Within revPBE, a diniobium carbide(10$\bar{1}$0) slab (space group P$\bar{3}$m1) (21.7 Å thick film) is found to have a computed band gap E$_{g}$ of 0.00 eV. Experiment gives bulk NbC0.5 (alloy, orthorhombic) a band gap of 0 eV (a metal, no gap).
A Si$_{Al}$ center (site 2 of 2) in Al2 B3 N5 (space group R3m) (1 of 8 replaced) was studied in DFT (r2SCAN) (remark: doubtful: the moment doesn't fit the electron count, so bands are partly filled on this k-mesh), where its computed largest energy gap near the Fermi level equals 3.060 eV and its computed energy gap between occupied and unoccupied states equals 0.000 eV.
a scandium aluminate(001) slab (space group C2/m) (5.8 Å thick film) was studied in DFT (PBE), where its γ$_{surf}$ equals 1.24 J m-2.
Sn substituting for Sb in rhombohedral Sb (space group R-3m) (1 in 32) was studied in DFT (r2SCAN), where its lattice constant a equals 4.326 Å, its c-axis lattice parameter equals 11.65 Å, its average of the 3 shortest interatomic distances from the doping site equals 2.940 Å and its relative change in volume per atom equals -0.582 %.